Calculated properties

Task: estimate the r2SCAN+rVV10 result for LaHCl2 (space group R3m, rhombohedral).
Answer: volume 22.6 Å³ per atom

Task: estimate the r2SCAN+rVV10 result for Pt3RhTe8 (space group C2/m).
Answer: CIELAB lightness L* 82, a* value -1, CIELAB b* -1 and C* value in CIELAB color space 2